Simulation summary

Formula	Space group	Functional	Volume [Å³ per atom]
AlScLa2O6	P2_1/c	r2SCAN	12.1